Simulation summary

DFT (PBEsol) gives CaAs3 (space group C2/m) an elastic Debye temperature θD of 273.6 K. DFT (PBEsol) predicts that Ca2BiSbO6 (space group C2/m) has an elastic Debye temperature θD of 405.1 K. DFT (PBEsol) predicts that cobalt phosphoselenide (CoPSe) (space group Pmn21) has an elastic Debye temperature θD of 549.1 K. PET-MAD-S 1.6 (machine-learned potential) predicts that MgLiAgTiSe4 (space group I-4) has an elastic Debye temperature θD of 183.5 K. DFT (PBEsol) gives Rh2PtCu3 (space group Amm2) an elastic Debye temperature θD of 355.9 K. MACE-MPA-0 (machine-learned potential) gives Ti4Ta3VMn2 (space group Amm2) an elastic Debye temperature θD of 239.9 K. DFT (PBEsol) gives TiCrRu6 (space group P4/mmm) an elastic Debye temperature θD of 510.4 K. PET-OMat-S (machine-learned potential) gives GaAl3P2Sb2 (space group Cm) an elastic Debye temperature θD of 350.1 K. DFT (PBEsol) predicts that CaSc2SnO6 (space group R3) has an elastic Debye temperature θD of 561.9 K. DFT (PBEsol) predicts that Cs2Ba2AsSb (space group P4mm) has an elastic Debye temperature θD of 100.9 K. DFT (PBEsol) predicts that Ba3Zn2O5 (space group Immm) has an elastic Debye temperature θD of 324.6 K. DFT (PBEsol) predicts that AgAuCuSbTe4 (space group P222) has an elastic Debye temperature θD of 183.6 K.